Calculated properties

compound & space group & case & experiment & theory & remark & result \\
\hline
NbVO5 & P21/m & - & - & DFT-PBEsol & without LO-TO splitting & ω$_{max}$(Γ) 976 cm⁻¹ \\
Ti2NbPt3 & Imma & - & - & PET-OMat-S (machine-learned potential) & - & ΔE$_{f}$ -0.8 eV/atom \\
zinc blende CuI & - & - & a = 6.05 Å (zincblende, 298 K) & DFT (r2SCAN) & - & a 6.020 Å \\
rhombohedral NiPt$_{2}$Si$_{4}$ & No. 166 & neutral Pt antisite on the Si site (9-fold site), 28 atoms/cell & - & rev-vdW-DF2 & - & density of states within about 0.4 eV of the Fermi energy 0.359 states/eV per atom \\
rhombohedral PdPt$_{3}$Se$_{3}$Te$_{5}$ & No. 146 & - & - & hybrid DFT (HSE06) & - & calculated band gap E$_{g}$ 0.0 eV \\
La3PdSn3Ge2 & P-62m & (10-10) surface, 13.2 Å film & - & BEEF-vdW & - & work function φ 2.9 eV \\
monoclinic S$_{2}$SbTe$_{3}$Y$_{6}$ & No. 12 & neutral Y interstitial, 36 atoms/cell & - & DFT (r2SCAN) & - & maximum change in position of a host atom 1.343 Å \\
ErPdCu4 & F-43m & - & - & hybrid DFT (HSE06) & doubtful: the run may have ended in a false, metastable or unconverged electronic or spin state & density of states within about 0.4 eV of the Fermi energy 0.956 states/eV per atom; spin polarization ratio near the Fermi energy -58.51 %; largest on-site spin moment 2.893 Bohr magnetons \\
orthorhombic Cu$_{2}$SiTe$_{3}$ & No. 43 & - & - & SCAN+rVV10 & doubtful: it includes the strain energy of another functional's geometry & ΔE$_{f}$ -0.1 eV/atom \\
monoclinic In$_{6}$La$_{5}$Y & No. 12 & neutral In vacancy defect (next to 6 In, 7 La and 1 Y), relative to the pure elements, supercell of 24 atoms & - & DFT-PBEsol & doubtful: it relaxed to a cell whose proportions differ from the given one's by over 8% & formation energy E$_{f}$ 1.6 eV \\
orthorhombic Ni$_{6}$Pt$_{5}$V & No. 71 & neutral Pt vacancy defect (site 3 of 3), relative to the pure elements, supercell of 36 atoms & - & PET-OMat-S (machine-learned potential) & - & formation energy E$_{f}$ 2.0 eV \\
monoclinic CdClI & No. 11 & two-dimensional crystal, N = 2 layers & - & PBEsol+D3 & - & CBM depth below vacuum 3.8 eV \\